HSE12 predicts that the (0001) surface of MgMn2F6 in R-3 (15.2 Å film) has a highest spin magnetic moment among all atomic sites of 4.464 μ_B.

HSE gives a neutral vanadium-on-Ti antisite (site 1 of 2) in Ti3VMn4 in #123 (32-atom cell, from the pure elements) (remark: doubtful: it includes the strain energy of another functional's geometry) a formation energy E_f of -0.48 eV.

r²SCAN gives AlB2-type tantalum diboride(10-11) surface in #191 (8.3 Å film) a workfunction of 4.35 eV. In the lab, TaB2 (P6/mmm) shows a work function of 4.09 eV (298 K).

r²SCAN gives Zr8N2O3 in #12 a V/N of 14.9 Å³/atom.

HISS gives a sheet of SnGeSe2 in P21/m (2 layers) an electron affinity χ of 3.41 eV.

r²SCAN+rVV10 gives a free-standing 2D crystal of WSnS2Se2 in #8 (1 layer) (remark: doubtful) a workfunction of 5.83 eV.

BEEF-vdW gives LaPtGa3(100) surface in #107 (10.8 Å film) (remark: doubtful: it includes the strain energy of another functional's geometry) a surface energy of 1.02 J m-2.

rVV10 gives a substitutional Sb impurity at the Te site (SbTe) (4-fold site) in TaTe2Br2 in #12 (1 in 16) a ΔE_sub of 0.55 eV.

optPBE-vdW predicts that TiNi2Ga(110) surface in #123 (4.3 Å film) (remark: doubtful: it includes the strain energy of another functional's geometry) has a surface energy of 1.24 J m-2.

optB88-vdW gives a substitutional Hg impurity at the In site (HgIn) (next to 4 As) in In2Al5P2As5 in #8 (1 in 6) (remark: doubtful: it includes the strain energy of another functional's geometry) a ΔE_sub of 1.21 eV.

LAK predicts that a neutral Mg monovacancy (VMg) (site 2 of 2) in Mg2ZrSnO6 in #146 (40-atom cell, from the pure elements) (remark: doubtful: it includes the strain energy of another functional's geometry) has a formation energy E_f of 9.14 eV.

r²SCAN predicts that a (001)-oriented film of Sc2Zr2N3 (about 11 Å thick (on the ordered crystal's own axes), with Ti for the outermost Zr) has a net magnetization of 0.21 μB/atom.

HSE12s predicts that Hf3PtAl3Ge2(10-10) surface in #189 (5.9 Å film) (remark: doubtful: it includes the strain energy of another functional's geometry) has a surface energy of 1.40 J m-2.

HSE predicts that HgGa4Sb4Se in #160 has a calculated widest gap in the density of states around E_F of 0.522 eV and a calculated E_LUMO − E_HOMO of 0.522 eV.

GGA-PBEsol gives a neutral Se monovacancy (VSe) (next to 4 Zn) in ordered Hg0.375Zn0.625S0.625Se0.375 in #156 (48-atom cell, from the pure elements) a formation energy E_f of 3.58 eV.

r²SCAN predicts that CeNi2Si2 in #139 (remark: doubtful: it includes the strain energy of another functional's geometry) has a ΔE_f of -0.81 eV per atom.

mTASK gives a free-standing 2D crystal of AsS2 in #5 (3 layers) a calculated energy gap of 3.08 eV.

GGA-PBEsol gives a neutral Li interstitial (Li_i) in argyrodite Li6PO5Br (52-atom cell) (remark: doubtful) a cell spin magnetic moment of 0.372 μ_B and a highest spin magnetic moment among all atomic sites of 0.004 μ_B.

SevenNet-0 (machine-learned potential) gives a neutral Pb-on-Cd antisite in K2CdPbO4 in P2/m (32-atom cell, from the pure elements) a formation energy E_f of -0.24 eV.

AM05 gives Ni substituting for Pd (site 2 of 3) in Zr3Pd4 in R-3 (1 in 16) (remark: doubtful: it includes the strain energy of another functional's geometry) a ΔE_sub of 0.86 eV.

r²SCAN+SOC gives CaPtGa(11-20) surface in #187 (8.6 Å film) (remark: doubtful: it includes the strain energy of another functional's geometry) a surface energy of 1.08 J m-2.

mBEEF predicts that a (11-20) film of SrAu2AgAl2 (about 9 Å thick, with Cd for the outermost Ag) (remark: doubtful) has a workfunction of 4.04 eV.

DFT-LDA gives Ba2MgAl2As4(010) surface in #12 (6.1 Å film) (remark: doubtful: the cell's symmetry or starting geometry may have kept it from a lower structure) a calculated energy gap of 0.00 eV.

MS-B86bl predicts that a neutral Sc monovacancy (VSc) (site 3 of 3) in Sc5O2 in #2 (28-atom cell, Sc-rich) (remark: doubtful: it includes the strain energy of another functional's geometry) has a formation energy E_f of 1.81 eV.

GGA-PBEsol predicts that a substitutional Sn impurity at the Ga site (SnGa) in full-Heusler Co2MnGa (1 in 8) has an a-axis lattice constant of 5.669 angstrom, an average of the 8 shortest interatomic distances from the doping site of 2.517 angstrom and a change in cell volume per atom of 1.886 %.

HSE gives CaMgZn2Al(100) surface in #119 (6.3 Å film) a density of states within about 0.2 eV of the Fermi energy of 0.453 states/eV per atom.

r²SCAN predicts that a neutral Zn monovacancy (VZn) in MoZn3 in #221 (32-atom cell, Zn-rich) (remark: doubtful) has a formation energy E_f of 1.81 eV.

r²SCAN gives CaMg5AlGa in #15 a V/N of 23.4 Å³/atom.

SCAN+rVV10 predicts that the (10-10) surface of Sr2PtIn6 in P-3m1 (11.2 Å film) (remark: doubtful) has a density of states within about 0.2 eV of the Fermi energy of 0.407 states/eV per atom.

GGA-PBEsol gives TiCu2Al(110) surface in #225 (6.3 Å film) a surface energy of 2.01 J m-2.

r²SCAN predicts that a neutral Zr vacancy (site 3 of 4) in Zr4VC2N3 in Imm2 (30-atom cell, from the pure elements) has a formation energy E_f of 4.00 eV.

HISS gives the (010) surface of Ba2BiSbO6 in C2/m (12.0 Å film) (remark: doubtful: it includes the strain energy of another functional's geometry) a surface energy of 0.84 J m-2.